PET-OMat-S (machine-learned potential) gives ordered ScCo2Sn0.5Ge0.5 (space group #129) (lattice parameters set to Sc2Ir4SnGe values) a bulk modulus B of 70 GPa. PBEsol gives TaV4C5 (space group #87) a lowest optical-branch frequency at the BZ center (negative for an imaginary mode) of 201.1 cm⁻¹. PBEsol gives cubic perovskite NbBaO3 (space group #221) a density of states N(E) averaged over approximately EF ± 0.2 eV of 0.243 states/eV per atom, a Voigt–Reuss–Hill shear modulus of 99.95 GPa, a modulus of elasticity (Hill average) of 254.5 GPa, a C11 of 361.7 GPa, a C12 of 99.47 GPa and a C44 of 83.26 GPa. r2SCAN predicts that PbZnTe2 (space group R-3m) (at 1.5 GPa) has a unit cell dimension a of 4.252 Å, a unit-cell parameter c of 21.45 Å, a calculated density of 7.829 g/cm3 and a ⟨dNN⟩ of 2.966 Å. PBEsol predicts that Cu6Ni6Ag2Co (space group #42) (at 4 gigapascals) has a net magnetization of 0.29 μB/atom. r2SCAN+D3(BJ) gives W2SeTe3 (space group Pm) (+1.5% biaxial strain in the (001) plane) an atomic volume of 25.6 Å^3/atom. HSE06 gives ordered PbCdS0.5Se1.5 (space group #8) (at 3 gigapascals) a theoretical electronic band gap of 0.99 eV. PBEsol gives ordered CsHgBrI1.5Cl0.5 (space group #6) (+1.6% strain applied along the [001] axis) (remark: doubtful) a hole effective mass (harmonic mean over directions) of 2.075 m0. SCAN predicts that NbC (space group P-6m2) (+1.6% uniaxial strain along [0001]) has a density of states N(E) averaged over approximately EF ± 0.2 eV of 0.806 states/eV per atom and an average Fermi velocity of 3.710 10⁵ m/s. r2SCAN+D3(BJ) predicts that ramsdellite titanium(IV) oxide (space group #62) (+1.2% strain applied along the [001] axis) has a strain energy of 0.396 meV atom⁻¹ and a tension-positive uniaxial stress of 0.972 GPa. MACE-MPA-0 (machine-learned potential) predicts that Mn2Co3GaS8 (space group R-3m) (remark: not the ground state) has a Voigt–Reuss–Hill shear modulus of 34.72 GPa, a modulus of elasticity (Hill average) of 88.68 GPa, a C11 of 114.7 GPa, a C12 of 40.27 GPa, a C13 of 42.35 GPa and a C33 of 117.0 GPa. HSE06 gives Ga4AlAsBi4 (space group Imm2) (on the lattice of Ga4AlAsSb4) a theoretical electronic band gap of 0.00 eV. SevenNet-l3i5+D3(BJ) (machine-learned potential) gives COSe (space group #160) (lattice parameters set to COS values) a C44 of 2.25 GPa and a Poisson's ratio from the Hill-averaged bulk and shear moduli of 0.291. r2SCAN predicts that Ni3PdPt (space group #44) has a net magnetization of 0.61 μB/atom. HSE06 predicts that Pb3HgTe4 (space group P1) (remark: doubtful: it includes the strain energy of another functional's geometry) has an E_f of -0.36 eV atom⁻¹. LDA predicts that V2Ni5Pd5 (space group Pmmm) (on the lattice of Nb2Ni5Pd5) has a density of states N(E) averaged over approximately EF ± 0.4 eV of 1.239 states/eV per atom, a spin polarisation of the electronic states near the Fermi level of 3.61 % and a maximum local spin moment of 0.204 μ_B.